- Li3ScBi2 [P-3m1]: r²SCAN density 6.35 g/cm3, energy above the lowest-energy combination of other phases 12 meV/atom, cohesive energy Ec 2.91 eV/atom, N(EF) 0.08 per eV per atom
- T2-MgAl2C2 [No. 164]: HSE calculated minimum direct band gap 3.84 eV, density 3.00 g/cm3, energy above the lowest-energy combination of other phases -13 meV/atom
- TiTaC [P3m1]: r²SCAN density 9.94 g/cm3, energy above the lowest-energy combination of other phases 52 meV/atom, cohesive energy Ec 7.41 eV/atom, N(EF) 0.65 per eV per atom
- Hf12TiN7 [R-3]: r²SCAN shear modulus G 71 GPa, modulus of elasticity 188 GPa